Simulation summary

O vacancy with 2 H atoms added near the interface between amorphous SiO$_2$ and β-Ga$_2$O$_3$($\bar{2}$01), 1.0 Å into the β-Ga2O3 from interface 1 by HISS (remark: one site in one model; a metastable level in HSE06; the passivant doesn't stay bonded at the defect; its depth differs with its charge; the same calculation in HSE06 missed its lab check) => thermodynamic transition level ε(+2/+1) relative to the β-Ga$_2$O$_3$ VBM 4.63 eV